[r²SCAN] AlGeSe₃ (P3̄1m): r2SCAN gap without the coupling = 1.70 eV
[r2SCAN+rVV10] AgHg2I5 (P1): electrons per atom (filled shells, Ag 4d) = 9.9, band centre from the valence band top (filled shells, Ag 4d) = -2.63 eV, electrons per atom (filled shells, Hg 5d) = 10, band centre from the valence band top (filled shells, Hg 5d) = -6.31 eV, electrons per atom (filled shells, I 5p) = 5.4, band centre from the valence band top (filled shells, I 5p) = -1.66 eV
[r2SCAN+rVV10] ZrI₂ (P1̄): nearest neighbours (Zr–I) = 2.86 Å
[r²SCAN] SrCu₂Zn₁₀ (Fmmm): electrons per atom (filled shells, Cu 3d) = 9.8, band centre from the Fermi level (filled shells, Cu 3d) = -3.31 eV, electrons per atom (filled shells, Zn 3d) = 10, band centre from the Fermi level (filled shells, Zn 3d) = -7.61 eV